First-principles data

| Crystal | Symmetry | Case | Theory | Result |
|---|---|---|---|---|
| pyrochlore Sn₂La₂O₇ | - | uniaxial strain ε = -3% along [110] | HSE | crystallographic density D_x 6.886 g/cc; avg. NN distance r_NN 2.125 Å; smallest first-neighbour distance of tin 2.035 Å; maximum distance from Sn to its first-shell neighbors 2.088 Å; strain averaged over the two transverse directions 0.857 % |
| rhombohedral Li₅HF₄ | R3̄m | (0001) biaxial strain, ε = +1.5% | r²SCAN | theoretical direct gap E_g,dir 6.504 eV |
| triclinic ordered Mg₀.₈Zn₀.₂S₀.₂Se₀.₈ | P1 | - | GGA-PBEsol | average volume per atom 24.6 Å³ per atom |
| tetragonal SnAlSc₆ | P4/mmm | +3% shear deformation between [001] and [100] | LDA | density of states within about 0.2 eV of the Fermi energy 1.694 states/eV per atom |
| rhombohedral Al₄CuLuGe₂ | R3̄m | - | GGA-PBEsol | frequency of the lowest Γ-point optical mode (negative values denote imaginary frequencies) 71.36 cm^-1 |
| trigonal VCrRbCl₆ | P3̄1m | - | r²SCAN | theoretical band gap E_g 0.00 eV |
| orthorhombic SnCa₃F₂ | Cmcm | pressure: 1 GPa | evGW0@r²SCAN | theoretical direct gap E_g,dir 1.956 eV; median ħω of optical transitions 3.432 eV |
| tetragonal Ir₈Nb | I4/mmm | - | SevenNet-0 (machine-learned potential) | bulk modulus 323 GPa |